Computed values

r2SCAN run on Hf2S (dihafnium sulfide) (P-3m1, #164), Mo-on-Hf substitution, 1 in 18 finished: density of states within about 0.4 eV of the Fermi level = 0.404 states/eV per atom